{"formula": "Zr4CdSiC2", "sg": "P-6m2", "xc": "DFT-PBEsol", "E_f [eV atom⁻¹]": -0.73}
{"formula": "TiBiO3", "sg": "R-3c, no. 167", "xc": "DFT-r2SCAN", "E_f [eV atom⁻¹]": -2.17}
{"formula": "Cu3BiSe4", "sg": "I-42m", "xc": "r²SCAN+rVV10", "E_f [eV atom⁻¹]": -0.21}
{"formula": "AlIn4Sb2P3", "sg": "Cm, no. 8", "xc": "DFT (LDA)", "E_f [eV atom⁻¹]": -0.18}
{"formula": "MgZn3Se4", "sg": "Amm2", "xc": "DFT-r2SCAN", "E_f [eV atom⁻¹]": -0.94}
{"formula": "In2CdGeN4", "sg": "I-42m, no. 121", "xc": "DFT-PBEsol", "E_f [eV atom⁻¹]": -0.03}
{"formula": "Hg2Cd2SSeTe2", "sg": "Amm2, no. 38", "xc": "DFT-r2SCAN", "E_f [eV atom⁻¹]": -0.42}
{"formula": "Cu2ScMg", "sg": "Fm-3m, no. 225", "xc": "DFT-HSE06", "E_f [eV atom⁻¹]": -0.21}
{"formula": "Ti4HfS3Se7", "sg": "P3m1, no. 156", "xc": "r²SCAN+D3(BJ)", "E_f [eV atom⁻¹]": -1.42}
{"formula": "InCs2Sb", "sg": "Amm2, no. 38", "xc": "PBEsol+D3(BJ)", "E_f [eV atom⁻¹]": -0.33}
{"formula": "CdTlNaS2", "sg": "C2/m, no. 12", "xc": "DFT-PBEsol", "E_f [eV atom⁻¹]": -0.67}
{"formula": "Hf2PbSrO6", "sg": "Imm2, no. 44", "xc": "DFT-PBEsol", "E_f [eV atom⁻¹]": -3.00}
{"formula": "NaScSe2", "sg": "R3m, no. 160", "xc": "MACE-MPA-0 (machine-learned potential)", "E_f [eV atom⁻¹]": -1.51}
{"formula": "PtLa2Ge", "sg": "Amm2, no. 38", "xc": "DFT-r2SCAN", "E_f [eV atom⁻¹]": -1.10}
{"formula": "OsLiF6", "sg": "P312, no. 149", "xc": "DFT-r2SCAN", "remark": "doubtful: two programs disagree under PBEsol", "E_f [eV atom⁻¹]": -2.36}
{"formula": "Ni4Ga4SiGe", "sg": "C2/m", "xc": "DFT (LDA)", "remark": "doubtful: it includes the strain energy of another functional's geometry", "E_f [eV atom⁻¹]": -0.43}